Calculated properties

| Formula | Space group | Case | Functional | Remark | Result | lab value |
|---|---|---|---|---|---|---|
| Ba2LaTaO6 | P21/c | -1.2% biaxial strain in the (010) plane | GGA-PBEsol | - | volume 15.7 Å³ per atom | - |
| MgPd5Sn | P4/mmm | - | LAK | doubtful: it includes the strain energy of another functional's geometry | formation energy -0.38 eV per atom | - |
| Cu3Au-type Mn3Ge | - | +1.6% biaxial strain in the (111) plane | DFT-LDA | - | net magnetic moment 1.73 μB per atom | unstrained Mn3Ge (D0_22, I4/mmm): saturation moment per atom 0.23 μB (298 K, composition Mn3.4Ge) |
| SnCd6S3Se4 | R3m | - | r²SCAN | - | formation energy -0.63 eV per atom | - |